formula	symmetry	method	result
rhombohedral InGa₃AsSb₃	R3m	PET-OMat-S (machine-learned potential)	min. optical phonon freq. at Γ (imag. as negative) 30.93 cm^-1
tetragonal MgCdSn₂Bi₄	I4̄	LDA	formation enthalpy 0.0 eV atom⁻¹